Calculations on the reaction Ti(N(CH3)2)2Cl2(g) + 3 SiH2Cl2(g) → TiSi2(s) + 2 CH3NCH2(g) + SiCl2(g) + H2(g) + 6 HCl(g) with optB88-vdW//rev-vdW-DF2 (remark: this method missed its lab check, putting depositions too far uphill) yield a reaction energy (electronic) of 9.35 eV, a free energy of reaction, ΔG_r, at 200 °C and a partial pressure of 1 bar for each gas of 5.13 eV, a free energy of reaction, ΔG_r, at 300 °C and a partial pressure of 1 bar for each gas of 4.35 eV and a free energy of reaction, ΔG_r, at 400 °C and a partial pressure of 1 bar for each gas of 3.57 eV.
Calculations on the reaction Co(CO)3(NO)(g) + 2/3 Si3H8(g) → CoSi2(s) + 3 CO(g) + 8/3 H2(g) + NO(g) with RPBE//rev-vdW-DF2 (remark: this method missed its lab check, putting depositions too far uphill) yield a reaction energy (electronic) of 2.13 eV, a free energy of reaction, ΔG_r, at 200 °C and a partial pressure of 1 bar for each gas of -1.01 eV, a free energy of reaction, ΔG_r, at 300 °C and a partial pressure of 1 bar for each gas of -1.60 eV and a free energy of reaction, ΔG_r, at 400 °C and a partial pressure of 1 bar for each gas of -2.19 eV.
With RPBE//rev-vdW-DF2, we obtain for the reaction 13 AlH(CH3)2(g) + TiF4(g) → Al3Ti(s) + 6 Al(CH3)3(g) + 4 Al(CH3)2F(g) + 13/2 H2(g) (remark: this method missed its lab check, putting depositions too far uphill) a reaction energy (electronic) of -6.70 eV, a free energy of reaction, ΔG_r, at 200 °C and a partial pressure of 1 bar for each gas of -6.67 eV, a free energy of reaction, ΔG_r, at 300 °C and a partial pressure of 1 bar for each gas of -6.73 eV and a free energy of reaction, ΔG_r, at 400 °C and a partial pressure of 1 bar for each gas of -6.79 eV.
Calculations on the reaction 3 Mo(PF3)6(g) + 4/3 SiH3Cl(g) → Mo3Si(s) + 1/3 SiCl4(g) + 18 PF3(g) + 2 H2(g) with optB88-vdW//rev-vdW-DF2 (remark: this method missed its lab check, putting depositions too far uphill) yield a reaction energy (electronic) of 8.24 eV, a free energy of reaction, ΔG_r, at 200 °C and a partial pressure of 1 bar for each gas of -5.38 eV, a free energy of reaction, ΔG_r, at 300 °C and a partial pressure of 1 bar for each gas of -7.93 eV and a free energy of reaction, ΔG_r, at 400 °C and a partial pressure of 1 bar for each gas of -10.44 eV.
With optB88-vdW//rev-vdW-DF2, we obtain for the reaction Ru(tmm)(CO)3(g) + 11 O3(g) → Ru(s) + 7 CO2(g) + 3 H2(g) + 11 O2(g) (tmm: trimethylenemethane) (remark: this method missed its lab check, putting depositions too far uphill) a reaction energy (electronic) of -38.07 eV, a free energy of reaction, ΔG_r, at 200 °C and a partial pressure of 1 bar for each gas of -44.00 eV, a free energy of reaction, ΔG_r, at 300 °C and a partial pressure of 1 bar for each gas of -45.17 eV and a free energy of reaction, ΔG_r, at 400 °C and a partial pressure of 1 bar for each gas of -46.33 eV.
With optB88-vdW//rev-vdW-DF2, we obtain for the reaction Rh(acac)3(g) + 5/2 SiH2Cl2(g) → RhSi(s) + 3 CH3CCH(g) + 3/2 SiCl2(g) + 3 CH2CO(g) + 2 HCl(g) + 3 H2O(g) (acac: acetylacetonate) (remark: this method missed its lab check, putting depositions too far uphill) a reaction energy (electronic) of 11.63 eV, a free energy of reaction, ΔG_r, at 200 °C and a partial pressure of 1 bar for each gas of 3.85 eV, a free energy of reaction, ΔG_r, at 300 °C and a partial pressure of 1 bar for each gas of 2.36 eV and a free energy of reaction, ΔG_r, at 400 °C and a partial pressure of 1 bar for each gas of 0.89 eV.
Calculations on the reaction Co(acac)2(g) + 3 AlH(CH3)2(g) → CoAl(s) + 2 AlH2(CH3)(g) + 2 CH2CCHCCH(g) + 4 CO(g) + 17/2 H2(g) (acac: acetylacetonate) with r2SCAN+rVV10//rev-vdW-DF2 (remark: this method missed its lab check, putting depositions too far uphill) yield a reaction energy (electronic) of 17.14 eV, a free energy of reaction, ΔG_r, at 200 °C and a partial pressure of 1 bar for each gas of 6.91 eV, a free energy of reaction, ΔG_r, at 300 °C and a partial pressure of 1 bar for each gas of 5.21 eV and a free energy of reaction, ΔG_r, at 400 °C and a partial pressure of 1 bar for each gas of 3.52 eV.
With RPBE//rev-vdW-DF2, we obtain for the reaction Ru(EtCp)2(g) + 1/2 [Al(N(CH3)2)3]2(g) → RuAl(s) + 47/20 cyclo[C(CHCH3)CHCHCHCH](g) + 11/20 CH3NCH2(g) + 49/20 HCN(g) + 6 H2(g) (remark: this method missed its lab check, putting depositions too far uphill) a reaction energy (electronic) of 7.60 eV, a free energy of reaction, ΔG_r, at 200 °C and a partial pressure of 1 bar for each gas of -0.95 eV, a free energy of reaction, ΔG_r, at 300 °C and a partial pressure of 1 bar for each gas of -2.40 eV and a free energy of reaction, ΔG_r, at 400 °C and a partial pressure of 1 bar for each gas of -3.86 eV.
With RPBE//rev-vdW-DF2, we obtain for the reaction Ir(CH2CHCH2)3(g) + 21 O3(g) → Ir(s) + 9 CO2(g) + 9/2 H2(g) + 21 O2(g) + 3 H2O(g) (remark: this method missed its lab check, putting depositions too far uphill) a reaction energy (electronic) of -74.24 eV, a free energy of reaction, ΔG_r, at 200 °C and a partial pressure of 1 bar for each gas of -84.85 eV, a free energy of reaction, ΔG_r, at 300 °C and a partial pressure of 1 bar for each gas of -86.98 eV and a free energy of reaction, ΔG_r, at 400 °C and a partial pressure of 1 bar for each gas of -89.07 eV.
Calculations on the reaction Ni(dmap)2(g) + 2 SiH2I2(g) → NiSi2(s) + 2 CH3N(CH3)CH2C(CH3)O(g) + H2(g) + 4 HI(g) (dmap: 1-dimethylamino-2-propoxide) with optB88-vdW//rev-vdW-DF2 (remark: this method missed its lab check, putting depositions too far uphill) yield a reaction energy (electronic) of 2.74 eV, a free energy of reaction, ΔG_r, at 200 °C and a partial pressure of 1 bar for each gas of -0.73 eV, a free energy of reaction, ΔG_r, at 300 °C and a partial pressure of 1 bar for each gas of -1.35 eV and a free energy of reaction, ΔG_r, at 400 °C and a partial pressure of 1 bar for each gas of -1.97 eV.
Calculations on the reaction Rh(Me-amd)(CO)2(g) + 6 N2O(g) → Rh(s) + 4 CO2(g) + 2 HCN(g) + 7/2 H2(g) + 6 N2(g) (Me-amd: N,N'-dimethylacetamidinate) with r2SCAN+rVV10//rev-vdW-DF2 (remark: this method missed its lab check, putting depositions too far uphill) yield a reaction energy (electronic) of -11.29 eV, a free energy of reaction, ΔG_r, at 200 °C and a partial pressure of 1 bar for each gas of -17.80 eV, a free energy of reaction, ΔG_r, at 300 °C and a partial pressure of 1 bar for each gas of -18.93 eV and a free energy of reaction, ΔG_r, at 400 °C and a partial pressure of 1 bar for each gas of -20.07 eV.
With rev-vdW-DF2, we obtain for the reaction Ta(N(CH3)2)5(g) + 4 SiH2I2(g) → TaSi2(s) + 2 SiI4(g) + 5 HCN(g) + 13/2 H2(g) + 5 CH4(g) (remark: this method missed its lab check, putting depositions too far uphill) a reaction energy (electronic) of 5.76 eV, a free energy of reaction, ΔG_r, at 200 °C and a partial pressure of 1 bar for each gas of -4.29 eV, a free energy of reaction, ΔG_r, at 300 °C and a partial pressure of 1 bar for each gas of -6.09 eV and a free energy of reaction, ΔG_r, at 400 °C and a partial pressure of 1 bar for each gas of -7.89 eV.
Calculations on the overall reaction Mo(CH₂CHCHCH₂)₃(g) + 8 O₃(g) → Mo(s) + 12 CO₂(g) + 9 H₂(g) with optB88-vdW//rev-vdW-DF2 (remark: this method missed its lab check, putting depositions too far uphill) yield a reaction energy (electronic) of -59.47 eV, a free energy of reaction, ΔG_r, at 200 °C and a partial pressure of 1 bar for each gas of -67.95 eV, a free energy of reaction, ΔG_r, at 300 °C and a partial pressure of 1 bar for each gas of -69.47 eV and a free energy of reaction, ΔG_r, at 400 °C and a partial pressure of 1 bar for each gas of -70.99 eV.
With RPBE//rev-vdW-DF2, we obtain for the reaction 4 Al(CH3)3(g) + 1/2 [ScI3]2(g) → Al3Sc(s) + AlI3(g) + 6 C2H6(g) (remark: this method missed its lab check, putting depositions too far uphill) a reaction energy (electronic) of -3.09 eV, a free energy of reaction, ΔG_r, at 200 °C and a partial pressure of 1 bar for each gas of -2.77 eV, a free energy of reaction, ΔG_r, at 300 °C and a partial pressure of 1 bar for each gas of -2.78 eV and a free energy of reaction, ΔG_r, at 400 °C and a partial pressure of 1 bar for each gas of -2.78 eV.
Calculations on the reaction NbF5(g) + 9/2 SiH3N(CH3)2(g) → NbSi2(s) + 9/2 CH3NCH2(g) + 5/2 SiF2(g) + 9 H2(g) with r2SCAN+rVV10//rev-vdW-DF2 (remark: this method missed its lab check, putting depositions too far uphill) yield a reaction energy (electronic) of 8.17 eV, a free energy of reaction, ΔG_r, at 200 °C and a partial pressure of 1 bar for each gas of 0.64 eV, a free energy of reaction, ΔG_r, at 300 °C and a partial pressure of 1 bar for each gas of -0.69 eV and a free energy of reaction, ΔG_r, at 400 °C and a partial pressure of 1 bar for each gas of -2.02 eV.
Calculations on the reaction 32 Mo(s) + Mo(acac)3(g) → 15 Mo2C(s) + 3 MoO2(s) + 21/2 H2(g) (acac: acetylacetonate) with RPBE//rev-vdW-DF2 (remark: this method missed its lab check, putting depositions too far uphill) yield a reaction energy (electronic) of -6.41 eV, a free energy of reaction, ΔG_r, at 200 °C and a partial pressure of 1 bar for each gas of -13.66 eV, a free energy of reaction, ΔG_r, at 300 °C and a partial pressure of 1 bar for each gas of -14.59 eV and a free energy of reaction, ΔG_r, at 400 °C and a partial pressure of 1 bar for each gas of -15.57 eV.
With r2SCAN+rVV10//rev-vdW-DF2, we obtain for the reaction WBr₅(g) + 9/2 SiH₃CH₃(g) → WSi₂(s) + 5/2 SiBr₂(g) + 27/4 H₂(g) + 9/2 CH₃(g) (remark: this method missed its lab check, putting depositions too far uphill) a reaction energy (electronic) of 9.18 eV, a free energy of reaction, ΔG_r, at 200 °C and a partial pressure of 1 bar for each gas of 3.27 eV, a free energy of reaction, ΔG_r, at 300 °C and a partial pressure of 1 bar for each gas of 2.21 eV and a free energy of reaction, ΔG_r, at 400 °C and a partial pressure of 1 bar for each gas of 1.14 eV.
With RPBE//rev-vdW-DF2, we obtain for the reaction Ir(Me-amd)(CO)2(g) + 1/2 [AlI3]2(g) → IrAl(s) + CH3NC(CH3)NCH2(g) + 2 CO(g) + 1/2 H2(g) + 3/2 I2(g) (Me-amd: N,N'-dimethylacetamidinate) (remark: this method missed its lab check, putting depositions too far uphill) a reaction energy (electronic) of 3.80 eV, a free energy of reaction, ΔG_r, at 200 °C and a partial pressure of 1 bar for each gas of 1.27 eV, a free energy of reaction, ΔG_r, at 300 °C and a partial pressure of 1 bar for each gas of 0.82 eV and a free energy of reaction, ΔG_r, at 400 °C and a partial pressure of 1 bar for each gas of 0.37 eV.
Calculations on the reaction IrH(PF3)4(g) → 1/3 Ir2P(s) + 1/3 Ir(s) + 11/3 PF3(g) + HF(g) with RPBE//rev-vdW-DF2 (remark: this method missed its lab check, putting depositions too far uphill) yield a reaction energy (electronic) of 1.73 eV, a free energy of reaction, ΔG_r, at 200 °C and a partial pressure of 1 bar for each gas of -1.20 eV, a free energy of reaction, ΔG_r, at 300 °C and a partial pressure of 1 bar for each gas of -1.77 eV and a free energy of reaction, ΔG_r, at 400 °C and a partial pressure of 1 bar for each gas of -2.32 eV.
With rev-vdW-DF2, we obtain for the reaction consuming 2 IrF₆(g) and 15 AlH(CH₃)₂(g) and releasing 6 Al(CH₃)F₂(g), 9 CH₃(g) and 15 CH₄(g) per Ir₂Al₉(s) formed (remark: this method missed its lab check, putting depositions too far uphill) a reaction energy (electronic) of -34.75 eV, a free energy of reaction, ΔG_r, at 200 °C and a partial pressure of 1 bar for each gas of -39.46 eV, a free energy of reaction, ΔG_r, at 300 °C and a partial pressure of 1 bar for each gas of -40.61 eV and a free energy of reaction, ΔG_r, at 400 °C and a partial pressure of 1 bar for each gas of -41.70 eV.
Calculations on the reaction of gaseous IrF₆ with 4/5 Si₂H₆(g) to give solid IrSi, 3/5 SiHF₃(g) and 21/5 HF(g) with RPBE//rev-vdW-DF2 (remark: this method missed its lab check, putting depositions too far uphill) yield a reaction energy (electronic) of -9.50 eV, a free energy of reaction, ΔG_r, at 200 °C and a partial pressure of 1 bar for each gas of -11.20 eV, a free energy of reaction, ΔG_r, at 300 °C and a partial pressure of 1 bar for each gas of -11.59 eV and a free energy of reaction, ΔG_r, at 400 °C and a partial pressure of 1 bar for each gas of -11.98 eV.
Calculations on the reaction MoH2Cp2(g) + 2 SiCl4(g) + 4 H2(g) → MoSi2(s) + 2 CpH(g) + 8 HCl(g) with rev-vdW-DF2 (remark: this method missed its lab check, putting depositions too far uphill) yield a reaction energy (electronic) of 4.71 eV, a free energy of reaction, ΔG_r, at 200 °C and a partial pressure of 1 bar for each gas of 2.38 eV, a free energy of reaction, ΔG_r, at 300 °C and a partial pressure of 1 bar for each gas of 1.87 eV and a free energy of reaction, ΔG_r, at 400 °C and a partial pressure of 1 bar for each gas of 1.38 eV.
Calculations on the reaction 3/2 [Al(N(CH3)2)3]2(g) + Ni(CH2CHCH2)2(g) + 5/2 H2(g) → NiAl(s) + 2 Al(CH2CHCH2)(N(CH3)2)2(g) + 5 HN(CH3)2(g) with r2SCAN+rVV10//rev-vdW-DF2 (remark: this method missed its lab check, putting depositions too far uphill) yield a reaction energy (electronic) of 2.30 eV, a free energy of reaction, ΔG_r, at 200 °C and a partial pressure of 1 bar for each gas of 0.11 eV, a free energy of reaction, ΔG_r, at 300 °C and a partial pressure of 1 bar for each gas of -0.42 eV and a free energy of reaction, ΔG_r, at 400 °C and a partial pressure of 1 bar for each gas of -0.93 eV.
With RPBE//rev-vdW-DF2, we obtain for the reaction Pt(CH3)2(cod)(g) + 2 SiH2Cl2(g) → PtSi(s) + CH2CHCCH(g) + SiCl2(g) + 2 C2H2(g) + 3 H2(g) + 2 CH3(g) + 2 HCl(g) (cod: 1,5-cyclooctadiene) (remark: this method missed its lab check, putting depositions too far uphill) a reaction energy (electronic) of 11.16 eV, a free energy of reaction, ΔG_r, at 200 °C and a partial pressure of 1 bar for each gas of 4.18 eV, a free energy of reaction, ΔG_r, at 300 °C and a partial pressure of 1 bar for each gas of 2.95 eV and a free energy of reaction, ΔG_r, at 400 °C and a partial pressure of 1 bar for each gas of 1.70 eV.
Calculations on the reaction [RhCl(CO)2]2(g) + SiHCl3(g) + 2 H2(g) → Rh2Si(s) + 4 CO(g) + 5 HCl(g) with RPBE//rev-vdW-DF2 (remark: this method missed its lab check, putting depositions too far uphill) yield a reaction energy (electronic) of 3.35 eV, a free energy of reaction, ΔG_r, at 200 °C and a partial pressure of 1 bar for each gas of -0.26 eV, a free energy of reaction, ΔG_r, at 300 °C and a partial pressure of 1 bar for each gas of -0.96 eV and a free energy of reaction, ΔG_r, at 400 °C and a partial pressure of 1 bar for each gas of -1.65 eV.
With rev-vdW-DF2, we obtain for the reaction Ir(acac)3(g) → Ir(s) + 27/4 C(s) + 3 CO2(g) + 21/4 CH4(g) (acac: acetylacetonate) (remark: this method missed its lab check, putting depositions too far uphill) a reaction energy (electronic) of -4.68 eV, a free energy of reaction, ΔG_r, at 200 °C and a partial pressure of 1 bar for each gas of -9.81 eV, a free energy of reaction, ΔG_r, at 300 °C and a partial pressure of 1 bar for each gas of -10.78 eV and a free energy of reaction, ΔG_r, at 400 °C and a partial pressure of 1 bar for each gas of -11.72 eV.
With optB88-vdW//rev-vdW-DF2, we obtain for the reaction 57/4 Mo3Si(s) + MoH2Cp2(g) → 19/4 Mo5Si3(s) + 10 Mo2C(s) + 6 H2(g) (remark: this method missed its lab check, putting depositions too far uphill) a reaction energy (electronic) of -3.90 eV, a free energy of reaction, ΔG_r, at 200 °C and a partial pressure of 1 bar for each gas of -8.15 eV, a free energy of reaction, ΔG_r, at 300 °C and a partial pressure of 1 bar for each gas of -8.76 eV and a free energy of reaction, ΔG_r, at 400 °C and a partial pressure of 1 bar for each gas of -9.39 eV.
With RPBE//rev-vdW-DF2, we obtain for the reaction 2 Ni(Me-amd)2(g) + SiH2Cl2(g) → Ni2Si(s) + 3 HMe-amd(g) + CH3NCCH2(g) + HCN(g) + 2 HCl(g) (HMe-amd: N,N'-dimethylacetamidine, Me-amd: N,N'-dimethylacetamidinate) (remark: this method missed its lab check, putting depositions too far uphill) a reaction energy (electronic) of 0.22 eV, a free energy of reaction, ΔG_r, at 200 °C and a partial pressure of 1 bar for each gas of -2.82 eV, a free energy of reaction, ΔG_r, at 300 °C and a partial pressure of 1 bar for each gas of -3.41 eV and a free energy of reaction, ΔG_r, at 400 °C and a partial pressure of 1 bar for each gas of -4.00 eV.
With RPBE//rev-vdW-DF2, we obtain for the reaction Co(acac)3(g) + SiCl4(g) + 7/2 H2(g) → CoSi(s) + 6 C2H4(g) + 3 CO2(g) + 4 HCl(g) (acac: acetylacetonate) (remark: this method missed its lab check, putting depositions too far uphill) a reaction energy (electronic) of 3.11 eV, a free energy of reaction, ΔG_r, at 200 °C and a partial pressure of 1 bar for each gas of -3.07 eV, a free energy of reaction, ΔG_r, at 300 °C and a partial pressure of 1 bar for each gas of -4.29 eV and a free energy of reaction, ΔG_r, at 400 °C and a partial pressure of 1 bar for each gas of -5.49 eV.
Calculations on the reaction 2 RuCl2(CO)3(g) + 13/3 SiH3N(CH3)2(g) → Ru2Si3(s) + 4/3 SiHCl3(g) + 13/3 CH3NCH2(g) + 6 CO(g) + 8 H2(g) with r2SCAN+rVV10//rev-vdW-DF2 (remark: this method missed its lab check, putting depositions too far uphill) yield a reaction energy (electronic) of 4.89 eV, a free energy of reaction, ΔG_r, at 200 °C and a partial pressure of 1 bar for each gas of -4.43 eV, a free energy of reaction, ΔG_r, at 300 °C and a partial pressure of 1 bar for each gas of -6.10 eV and a free energy of reaction, ΔG_r, at 400 °C and a partial pressure of 1 bar for each gas of -7.77 eV.
With RPBE//rev-vdW-DF2, we obtain for the reaction SiHCl3(g) → 1/4 Si(s) + 3/4 SiCl4(g) + 1/2 H2(g) (remark: not checked against measurements) a reaction energy (electronic) of 0.08 eV, a free energy of reaction, ΔG_r, at 200 °C and a partial pressure of 1 bar for each gas of 0.01 eV, a free energy of reaction, ΔG_r, at 300 °C and a partial pressure of 1 bar for each gas of 0.00 eV and a free energy of reaction, ΔG_r, at 400 °C and a partial pressure of 1 bar for each gas of -0.01 eV.
With RPBE//rev-vdW-DF2, we obtain for the reaction 1.321 TaSi2(s) + TaI5(g) → 0.4643 Ta5Si3(s) + 5/4 SiI4(g) (remark: this method missed its lab check, putting depositions too far uphill) a reaction energy (electronic) of -0.20 eV, a free energy of reaction, ΔG_r, at 200 °C and a partial pressure of 1 bar for each gas of -0.38 eV, a free energy of reaction, ΔG_r, at 300 °C and a partial pressure of 1 bar for each gas of -0.41 eV and a free energy of reaction, ΔG_r, at 400 °C and a partial pressure of 1 bar for each gas of -0.44 eV.